DFT results

| Crystal | Case | Method | Remark | Initial-state In 1s binding-energy shift (relative to its element's mean in the defect-free film) [eV] | Initial-state In 1s binding-energy shift (relative to the same atom without the defect) [eV] |
|---|---|---|---|---|---|
| amorphous InGaZnO4 (cooled at 270 K/ps) | In atom (bonded to 6 O; 3.85 Å from the defect) at interstitial H (charge +1; as a hydroxyl; nearest metals Zn at 2.6 Å, Ga at 2.7 Å, In at 2.7 Å, Zn at 2.7 Å and Zn at 2.8 Å) | r2SCAN meta-GGA | not checked against measurements; a learned potential made the glass; without the cell's charged background, about 0.2 eV higher per unit of positive charge; with the core hole its sign may differ | 0.10 | 0.04 |